DFT results

- LuCuAs2 (P4/nmm, No. 129), Au_Cu center, sublattice concentration 1/8: HSE06 density of states N(E) averaged over approximately EF ± 0.4 eV 0.161 states/eV per atom
- Ru4Ir (P-6m2, No. 187), Pd_Ru center (site 1 of 5), with 4.17% palladium: PBEsol density of states N(E) averaged over approximately EF ± 0.4 eV 0.836 states/eV per atom
- ZrIrGa2 (Cmcm, No. 63): r²SCAN density of states N(E) averaged over approximately EF ± 0.4 eV 0.436 states/eV per atom
- Sc4C2SbTe (P-6m2), neutral Te-on-Sc antisite (site 1 of 2), 32-atom cell: r²SCAN density of states N(E) averaged over approximately EF ± 0.4 eV 0.344 states/eV per atom
- Cr3Si-type Nb3Pt, Ni_Pt center, with 25% nickel: OFR2 (remark: doubtful: the average over energy may be far from the value at the Fermi level itself, and can even change the other way) density of states N(E) averaged over approximately EF ± 0.4 eV 1.059 states/eV per atom
- ordered HfS0.25Se0.75Te (Pm, No. 6), neutral V_Se center (site 2 of 3), periodic cell with 24 atoms: rVV10 density of states N(E) averaged over approximately EF ± 0.4 eV 0.357 states/eV per atom
- Sr2Pt4Si3 (C2, No. 5): r²SCAN density of states N(E) averaged over approximately EF ± 0.4 eV 0.516 states/eV per atom
- TiPtSO3 (Cm, No. 8): PBEsol density of states N(E) averaged over approximately EF ± 0.4 eV 0.302 states/eV per atom
- Heusler TiCo2Al (Fm-3m), Ta substituting for Co, 1 in 16: LDA density of states N(E) averaged over approximately EF ± 0.4 eV 0.855 states/eV per atom, spin polarisation of the electronic states near the Fermi level 2.22 %, total spin magnetic moment of the cell 1.566 Bohr magnetons, largest local spin magnetic moment μ_spin 0.250 Bohr magnetons
- HfNbV2C4 (R3m, No. 160): r2SCAN+D3(BJ) density of states N(E) averaged over approximately EF ± 0.4 eV 0.385 states/eV per atom
- MgYPd5P2 (P4/mmm, No. 123), neutral V_Mg center, periodic cell with 36 atoms: HSE06 density of states N(E) averaged over approximately EF ± 0.4 eV 0.194 states/eV per atom
- Mg4Au3As (R-3m, No. 166), Cd_Au center (14-fold site), sublattice concentration 1/12: SOGGA density of states N(E) averaged over approximately EF ± 0.4 eV 0.283 states/eV per atom
- PbGeSi14C4 (P1, No. 1): r2SCAN+rVV10 density of states N(E) averaged over approximately EF ± 0.4 eV 0.048 states/eV per atom
- Sc5BiTe4 (Immm, No. 71), neutral Bi_Sc center (site 2 of 3), periodic cell with 30 atoms: LDA density of states N(E) averaged over approximately EF ± 0.4 eV 0.708 states/eV per atom
- Pt4AuSn (P21/m): r2SCAN+SOC density of states N(E) averaged over approximately EF ± 0.4 eV 0.510 states/eV per atom
- Sc2Ti2Sn2O (I4/mmm, No. 139): TM density of states N(E) averaged over approximately EF ± 0.4 eV 0.847 states/eV per atom